Crystal & Symmetry & Theory & Remark & Energy of mixing from InTe and AlTe in the I4/mcm structure [meV/atom] \\
\hline
ordered Al$_{0.5}$In$_{0.5}$Te & I222, no. 23 & optB86b-vdW & doubtful: it includes the strain energy of another functional's geometry & 9.965 \\